{"compound": "monoclinic Pt2 Y3 Zn9", "space_group": "C2/m", "system": "neutral Y vacancy (next to 2 Pt and 14 Zn), periodic cell with 28 atoms", "method": "DFT-HSE06", "D(E) averaged from about 0.4 eV below to about 0.4 eV above EF [states/eV per atom]": 0.374}
{"compound": "cubic cadmium oxide", "space_group": "Fm-3m", "system": "neutral Li interstitial, periodic cell with 32 atoms", "method": "DFT-PBEsol", "D(E) averaged from about 0.4 eV below to about 0.4 eV above EF [states/eV per atom]": 0.037}
{"compound": "(100)-oriented tetragonal Ba1 Mg2 Si2 surface", "space_group": "I4/mmm", "system": "11.5 Å slab", "method": "DFT-PBEsol", "work function [eV]": 3.29}
{"compound": "orthorhombic Ca3 In1 Mg1", "space_group": "Cmcm", "method": "DFT-r2SCAN", "D(E) averaged from about 0.2 eV below to about 0.2 eV above EF [states/eV per atom]": 0.516}
{"compound": "orthorhombic Ge1 In5", "space_group": "Cmmm", "method": "DFT-HSE06", "remark": "doubtful: it includes the strain energy of another functional's geometry", "formation energy from the elements [eV atom⁻¹]": 0.09}
{"compound": "tetragonal Bi1 La14 Mg1", "space_group": "P4/mmm", "method": "AM05", "D(E) averaged from about 0.4 eV below to about 0.4 eV above EF [states/eV per atom]": 1.461}
{"compound": "SrRuFeGe2", "space_group": "I-4m2", "system": "(100) surface, 4.1 Å film", "method": "DFT-PBEsol", "work function [eV]": 3.84}
{"compound": "Ni5Pt3Sn8", "space_group": "C2/m", "method": "DFT-r2SCAN", "atomic volume [Å3/atom]": 18.3}